DFT results

Formula, Case, Theory, Minimum nonbonded Cl(ads)···C(surf) distance [Å], Largest change in W-Cl bond length on adsorption [Å]
WCl5–graphene adsorption complex (freestanding sheet), 0.77 intact molecules per nm², r2SCAN+rVV10, 3.29, 0.090